| crystal | space group | case | theory | remark | result |
|---|---|---|---|---|---|
| 3-atom molybdenum cluster on the bare (0001) face of β-Si₃N₄ | - | lowest-energy structure found, unreacted with the surface | r2SCAN+rVV10 | this method missed its lab check; the surface is metastable, as it has a lower form | energy gain per atom on clustering of isolated adatoms (positive if clustering is favourable) 0.04 eV; E_f/atom, referenced to the bulk metal 0.84 eV; Eb = (E_slab + n E_atom − E_cluster/slab)/n 5.15 eV |
| gaseous GeH(GeH3) | - | name: (germyl)hydridogermanium | ωB97M-V without VV10//ωB97X-D3(BJ) | - | dipole moment μ 0.77 D |
| Si-substituted InP (F-43m, 3.12% Si occupancy on the P site, 6.1×10²⁰ cm⁻³) | - | ordered doping with neutral centers, lattice parameters constrained to undoped r2SCAN+rVV10 values, excluding spin-orbit coupling | r²SCAN | not checked against measurements | valence-band shift ΔEv relative to the undoped crystal, aligned at the host cores 0.142 eV; unfolded spectral weight of the valence band maximum 89 %; fraction of the valence band edge state on silicon 5.8 %; doping-induced conduction band edge shift (aligned at the host cores) 0.083 eV; unfolded weight at the conduction band edge Ec 97 %; CBM weight on Si 0.8 % |
| Ta(CH₃)₃Cl + AlH₃Cl → TaH(CH₃)₃Cl + AlH₂Cl reaction with all species adsorbed on Al-terminated Al₃Ta(110) | - | - | harmonic transition-state theory on rev-vdW-DF2 | this method missed its lab check on barriers | log10 of the forward rate constant in site⁻¹ s⁻¹ at 200 °C and unit coverages 6.7; log10 of the forward rate constant in site⁻¹ s⁻¹ at 300 °C and unit coverages 7.9; log10 of the forward rate constant in site⁻¹ s⁻¹ at 400 °C and unit coverages 8.7; log10 of the site-normalized backward rate constant in s⁻¹ at unit coverages, 300 °C 7.8 |
| gas-phase reaction Hf(OEt)4 → HfH(OEt)3 + MeCHO | - | - | CCSD(T)//PBE0-D3(BJ) | not checked against measurements | ΔH_298K for the reaction 231.0 kJ/mol |
| Pt_i in amorphous Ti₃₇Al₂₇C₃₆ | - | relaxation started from the biggest holes in the network, averaged over sites | r²SCAN | this method missed its lab check; a learned potential made the glass; single hops understate the barrier to diffusion | lowest single-hop migration barrier 0.76 eV; saddle-point solution energy of the lowest-barrier hop vs. bulk Pt -0.79 eV |
| C | Fd-3m | Ir on C's site | HSE | - | q_max (stable charge states) 1 e; lowest stable defect charge state -1 e |
| surface-bound atomic fluorine on molybdenum (110) | - | most favorable site, 1.8 F atoms nm⁻² | rev-vdW-DF2 | - | frozen-host frequency of the lowest-lying of the three vibrational modes of the fluorine atom 173 cm-1; vibrational wavenumber of F in the frozen host (intermediate mode of three) 208 cm-1; ν_max(F) (highest of 3 modes, fixed host) 355 cm-1 |
| the reaction AlH2I* → AlHI* + H* on Al/Ir-terminated IrAl(110) | - | - | RPBE//rev-vdW-DF2 | this method puts whole depositions too far uphill; a bond is so stretched that an adsorbate may be little more than its pieces | ΔE_rxn (species adsorbed separately) -0.26 eV |
| CO₂ on trimethylsilylated α-cristobalite SiO₂(101) (2.4 OSiMe3 and 2.4 OH per nm²) | - | coverage 0.61 per nm², reacted: C2H3O2 (with CH3 from the surface, on Si) | RPBE-D3//r2SCAN+rVV10 | not checked against measurements; one of several forms of this termination; other products may be lower | ΔE_ads, reactive, from the gas phase (exothermic < 0) -0.74 eV |
| reaction CH2NH* → CH2* + NH* on Mo/Si-terminated tetragonal MoSi2(110) | - | - | harmonic transition-state theory on RPBE//rev-vdW-DF2 | - | log10(k1/s⁻¹), forward step, T = 200 °C 0.1; log10(k1/s⁻¹), forward step, T = 300 °C 2.5; log10(k1/s⁻¹), forward step, T = 400 °C 4.2; log10 of the site-normalized backward rate constant in s⁻¹ at unit coverages, 300 °C -3.9; log10 of the reactive sticking probability at 300 °C -5.2 |
| gas-phase dissociative electron attachment e⁻ + n-Si4H10 → SiH3SiHSiH2SiH3⁻ + H | - | parent molecule: tetrasilane | r2SCAN-D4//ωB97X-D3(BJ) | not checked against measurements | thermochemical reaction threshold ΔE(0 K) 1.27 eV |